Computed values

Calculations on the band of the antisymmetric C-H stretch of CH3 bonded to N (the 3rd highest in wavenumber of 3 such; 4 modes per cell) at the reacting site after the step N-H* + HfCp(NMe2)3 → N-Hf(C5H5)(NMe2)2* + HNMe2 on β-Si3N4(0001) with 6.0 NH2 and 6.0 NH per nm² (1.5 nm² cell) with rev-vdW-DF2 (remark: such values missed their lab check in r2SCAN+rVV10; the product may have lower forms) yield a harmonic wavenumber (intensity-weighted mean) of 2875 cm-1.

Calculations on CH2NH* → CHNH* + H* on Mo(110) with rev-vdW-DF2 (remark: not checked against measurements) yield a reaction energy (each species adsorbed separately) of -0.63 eV.

Calculations on the reaction Mo(CO)6 → Mo(CO)5* + CO* (dissociative adsorption) on bare Co(0001) surface (0.84 nm² supercell) with r2SCAN+rVV10 (remark: this method missed its lab check on barriers; no saddle was found) yield an activation barrier (from the start of the path) of 0.00 eV.

With ωB97X-D3(BJ), we obtain for gaseous Ni(CO)3(NH3)⁺ (doublet, cation of: amminetricarbonylnickel) a zero-point energy of 1.677 eV.

With rev-vdW-DF2, we obtain for free-standing 2H-WS2 ML with Ti at one W site and an H atom adsorbed beside it (remark: the same atoms are lower as another defect; such values missed their lab check) a transition level above valence band (0/-1) of 0.65 eV, a transition level below conduction band (0/-1) of 1.22 eV and a transition level relative to the vacuum level (0/-1) of -5.28 eV.

With r2SCAN+rVV10, we obtain for one Cl2 molecule in organosilicate glass (SiCOH) with one methyl group to three Si (modelled as Si30C10O55H30) (at one cell's bottleneck, centred 1.52 Å from the nearest atom of the undisturbed glass, closest contact Cl to H 2.46 Å, at the transition state) (remark: the glass is a bond-switching model; a lower path may be missing) a Bader charge of the molecule of 0.01 e, a bond length in the molecule of 1.977 Å, a largest displacement of an atom of the glass of 2.41 Å and a strain energy of the glass of 0.64 eV.

Calculations on the V_Ti defect in rutile (titania) (charge -3, spin 1/2, about C1 symmetry, nucleus: O with 3 Ti at 1.94 to 2.00 Å, 2.45 Å from the atom with the most spin) with HSE06 (remark: this charge is never the stable one) yield an isotropic ¹⁷O hyperfine coupling a of -23.2 MHz, an axial ¹⁷O hyperfine coupling b (A∥ = a + 2b) of -18.1 MHz, a quadrupole coupling eQVzz/h of ¹⁷O of 1.64 MHz, a field-gradient asymmetry η of 0.86, a net spin on the atom (in its Voronoi cell) of 0.106 electrons and a net s spin on the atom (in its PAW sphere) of 0.004 electrons.

Calculations on the gas-phase dissociative ionization e⁻ + Zr(NCO)4 → Zr(NCO)3 + NCO⁺ + 2 e⁻ with B2GP-PLYP-D3(BJ)//ωB97X-D3(BJ) (remark: not checked against measurements) yield a thermochemical threshold energy at 0 K of 17.04 eV.

With r²SCAN, we obtain for a Hf atom (bonded to 7 O at 2.04 to 2.40 Å; 3.0 Å into the orthorhombic Hf0.5Zr0.5O2 from the electrode's outer plane that the polarization points away from) in a stack of o-phase Hf0.5Zr0.5O2 with W(001) top and bottom electrodes and 6.0 added O per nm² (remark: one small model of the interface; the stack has a lower, rebuilt form) a Bader charge of Hf (ground state) of 2.72 e and a gain of electrons on the atom with a core hole (in the bands within about 1 eV of the Fermi level) of 0.25.

With r2SCAN+rVV10, we obtain for oxygen vacancy near the Si4O5N2/Si(001) interface (0.3 Å into the amorphous Si4O5N2 from interface 1, total charge 0, reaction: Si-Si + NH3 → Si-NH2 + H-Si) (remark: one path at one site in one model; an end point may not be fully relaxed; more than one step, with one saddle converged; not checked against measurements) a forward barrier of 2.04 eV and a reverse barrier of 2.71 eV.

With collision-limit rate theory on ωB97M-V//ωB97X-D3(BJ), we obtain for the gas-phase formation of MoH(O)2Br and BH2Br from MoO2Br2 and BH3 via ligand exchange (remark: not checked against measurements; no saddle was found, and the real rate may be far lower) a log10 of an upper bound on the reaction probability per collision (100 °C, high-pressure limit) of -4.3, a log10 of an upper bound on the reaction probability per collision (200 °C, high-pressure limit) of -3.1, a log10 of an upper bound on the reaction probability per collision (300 °C, high-pressure limit) of -2.4 and a log10 of an upper bound on the reaction probability per collision (400 °C, high-pressure limit) of -1.9.

With PBE0-D3(BJ)//ωB97X-D3(BJ), we obtain for gaseous Nb(NtBu) (name: (tert-butylimido)niobium) (remark: not checked against measurements) a vertical ionization energy of 6.48 eV, an adiabatic ionization energy of 6.48 eV, a vertical electron affinity of 0.66 eV, an adiabatic electron affinity of 0.71 eV and an anion vertical detachment energy of 0.71 eV.